Simulation summary

Crystal, Symmetry, System, Theory, Work function [eV]
HfW2TiO8, Imm2, "(010) surface, 10.2 Å film", DFT-r2SCAN, 3.87
Sc3Pt2Ga3, -, "(10-10)-oriented slab, around 12 Å in thickness, indices relative to the ordered structure's axes, outermost Pt exchanged for Ir", HISS, 3.33
(11-20) Ru2PtAg surface, "R3m, No. 160", 5.4 Å slab, DFT-r2SCAN, 4.54
(10-11) SrZn2 surface, "P6/mmm, No. 191", 14.2 Å slab, DFT-HSE06, 2.61
NbRh3, Pm-3m, "(111) surface, 6.7 Å film", DFT (LDA), 5.35
(11-20) CoPtNi2Si5 surface, "P3m1, No. 156", 3.7 Å slab, DFT-r2SCAN, 4.49
ZrMo4, -, "(100)-oriented slab, approximately 7 Å thick, {210} in cubic notation, with niobium replacing the outermost molybdenum", DFT-r2SCAN, 4.17
(010) La3Ga3Ge surface, "Imm2, No. 44", 11.1 Å slab, v2-sregTM, 3.49
IrPtGe4, -, "(110)-oriented slab, approximately 8 Å thick, with Pd on the outermost Ir sites", DFT-r2SCAN, 4.80
Ni3CuAl2, P4/mmm, "(101) surface, 8.2 Å film", DFT-PBEsol, 4.28
(10-10) TiRuP surface, "P-62m, No. 189", 21.5 Å slab, DFT (LDA), 4.15
Ti3InN, C2/m, "(010) surface, 8.3 Å film", DFT-r2SCAN, 3.81